{"formula": "AlAsGaP", "sg": "R3m, No. 160", "case": "Pd-on-Al substitution (Pd_{Al})", "xc": "r2SCAN, against HSE06's band edges", "donor ionization energy [eV]": 1.81, "EA − EV [eV]": 0.95, "ionization energy of the deepest defect level, measured from the nearer band edge [eV]": 0.95}
{"formula": "Ag2AlBS4", "sg": "I-4, No. 82", "case": "N in an interstitial position (N_{i})", "xc": "r2SCAN, against HSE06's band edges", "donor ionization energy [eV]": 2.65, "EA − EV [eV]": 1.65, "ionization energy of the deepest defect level, measured from the nearer band edge [eV]": 1.58}
{"formula": "wurtzite aluminum nitride", "sg": "P6_3mc, No. 186", "case": "Cr-on-Al substitution (Cr_{Al})", "xc": "r2SCAN, against HSE06's band edges", "donor ionization energy [eV]": 2.70, "EA − EV [eV]": 3.94, "ionization energy of the deepest defect level, measured from the nearer band edge [eV]": 2.70}
{"formula": "BiS3Sb", "sg": "Pnma, No. 62", "case": "Hf-on-Bi substitution (Hf_{Bi})", "xc": "a hydrogen-like model (on r2SCAN+rVV10's band mass)", "remark": "a hydrogen-like estimate", "donor ionization energy [eV]": 0.00}
{"formula": "B-type scandia", "case": "Co-on-Sc substitution (Co_{Sc})", "xc": "r2SCAN, against HSE06's band edges", "donor ionization energy [eV]": 3.79, "EA − EV [eV]": 2.50, "ionization energy of the deepest defect level, measured from the nearer band edge [eV]": 2.50}
{"formula": "chalcopyrite copper indium diselenide", "case": "N in an interstitial position (N_{i})", "xc": "r2SCAN, against HSE06's band edges", "donor ionization energy [eV]": 0.32, "ionization energy of the deepest defect level, measured from the nearer band edge [eV]": 0.32}
{"formula": "Zn2SiO4 (zinc silicate)", "sg": "Pbca, No. 61", "case": "Co-on-Si substitution (Co_{Si})", "xc": "r2SCAN, against HSE06's band edges", "donor ionization energy [eV]": 3.69, "EA − EV [eV]": 2.81, "ionization energy of the deepest defect level, measured from the nearer band edge [eV]": 1.84}
{"formula": "Ag5GeO4", "sg": "P21/c", "case": "Cd on Ag's site", "xc": "a hydrogen-like model (on r2SCAN's band mass)", "remark": "a hydrogen-like estimate", "donor ionization energy [eV]": 0.04, "ionization energy of the deepest defect level, measured from the nearer band edge [eV]": 0.04}